## GaAlAsP (Pmm2), 1 + 1 superlattice
GFN1-xTB (tight binding) results
atomic volume: 22.2 Å3/atom

## GeSb2STe3, 2D slab
DFT (r2SCAN) results
remark: doubtful
CBM depth below vacuum: 4.14 eV

## Pb4Pd (Ccce, #68)
DFT (PBE) results
computed E_gap: 0.00 eV

## GaSb, 2D slab, bilayer, parallel stacking, Sb over Ga
DFT (LDA) results
mean density of states in a window of roughly ±0.2 eV centred on EF: 0.397 states/eV per atom
interlayer binding energy Eb of the two sheets: 0.305 J/m2